Calculated properties

crystal	space group	functional	remark	result
RbKInF5	No. 47	HSE06+BSE	-	E_B of the lowest-lying direct exciton 2.191 eV; lowest bright exciton energy 5.119 eV; refractive index at λ = 589 nm from the Bethe–Salpeter equation 1.481
CsNaHgF6	No. 156	PET-MAD-S 1.6 (machine-learned potential)	without LO-TO splitting	ω_max(Γ) 469 1/cm